DFT results

When the 12 O atoms (those within 4 Å of the defect) at an O vacancy (charge 0; the missing O was bonded to 2 In, 1 Ga and 1 Zn; nearest metals In at 1.7 Å, Zn at 1.9 Å, Ga at 2.1 Å, In at 2.7 Å and Zn at 3.7 Å) in amorphous In-Ga-Zn oxide (In:Ga:Zn = 2:1:3) is calculated with r2SCAN meta-GGA (remark: not checked against measurements; a learned potential made the glass), the mean initial-state O 1s binding-energy shift (relative to the same atoms without the defect) is 0.04 eV. When Nb at the coincidence interface between Cu(111) and bcc Ta(110) (substituting on the most open Cu site, one solute atom per 0.78 nm², matched at 14:10 surface cells, rotated by 10.2°, Ta strained by 3.1% and -2.7%) is calculated with r2SCAN meta-GGA (remark: not checked against measurements; an idealized interface, with no sites tried inside the Ta), the segregation energy from a substitutional site in bulk Cu (negative if bound) is -0.78 eV. When the band of the umbrella of CH3 bonded to C (mixed with the C-C stretch of CH2 bonded to C and Ru; 4 modes per cell) at the reacting site after the step O-H* + Ru(EtCp)(dmpd) → O-Ru(dmpd)* + EtCpH (dmpd = 2,4-dimethylpentadienyl) on α-cristobalite SiO2(101) surface with 4.9 single silanol groups per nm² (1.6 nm² cell) is calculated with r²SCAN+rVV10 (remark: such values missed their lab check in r2SCAN+rVV10; the product may have lower forms), the harmonic wavenumber of the band's lowest mode is 1381 cm-1 and the harmonic wavenumber of the band's highest mode is 1405 cm-1. When (CH3)2NNH2(ads) → CH3N(CH2)NH2(ads) + H(ads) on Mo(110) at a C6H6 precoverage of 1.7 nm⁻² (1.75 nm² cell) is calculated with RPBE//rev-vdW-DF2, the activation barrier from the adsorbed reactant is 0.53 eV.